Calculated properties

Within DFT (PBE), the neutral Ti vacancy in TiTaC2 [R-3m] (28-atom supercell, referenced to the pure elements) (remark: doubtful: it includes the strain energy of another functional's geometry) is found to have a formation energy E_f of 6.29 eV.

Within DFT (PBEsol), the (010) surface of TiSi [Cmmm] (6.2 Å slab) is found to have an average nearest-neighbor distance ⟨d_NN⟩ of 2.622 angstrom, a film thickness (nucleus to nucleus) of 4.117 angstrom and a shortest interatomic distance of 2.621 angstrom.

Within PBE+D3(BJ), a 2D sheet of ZrPtS2Se2 [Pm] (1-layer-thick film) (remark: doubtful) is found to have an EA of 4.72 eV.

The (0001) surface of hexagonal Li3Sb (4.2 Å slab) was studied in RPBE+D3, where its EA equals 1.73 eV. As measured, Li3Sb (hexagonal, P63/mmc) has an electron affinity of 2.9 eV (n-type photocathode).

ordered Sn0.5Si0.5C [P63mc] was studied in HSE06@PBE, where its computed largest energy gap near the Fermi level equals 1.948 eV and its computed energy gap between occupied and unoccupied states equals 1.948 eV.

Within r2SCAN+D3(BJ), ordered In0.5Ga0.5Se [Pm] (remark: doubtful: it includes the strain energy of another functional's geometry) is found to have an enthalpy of mixing ΔH_mix from the R3m end members InSe and GaSe of 12.39 meV per atom.

A P-for-O substitution in BaTi2As2O [P4/mmm] (1 in every 4 substituted) was studied in MACE-MPA-0 (machine-learned potential), where its substitution energy E_sub equals 4.65 eV.

ordered W0.25Mo0.75STe [Pm] was studied in rev-vdW-DF2, where its a equals 5.762 angstrom, its unit-cell edge length b equals 3.346 angstrom and its unit-cell edge length c equals 13.57 angstrom.